Computed values

SiH3SiHSiH3 adsorbed on Si-terminated IrSi(011) (axes b < a < c) precovered with 4.4 PF3 per nm² (surface cell area 1.57 nm²) was studied in rev-vdW-DF2 (remark: an adsorbate has partly split), where its d_min(Si–Ir), adsorbate Si to surface Ir equals 2.38 Å, its d_min(Si_ads-Si_surf) equals 2.51 Å, its d_min(H–Si), adsorbate H to surface Si equals 1.70 Å, its longest silicon-hydrogen bond length in the adsorbate equals 1.63 Å and its longest intra-adsorbate Si-Si bond length equals 2.75 Å.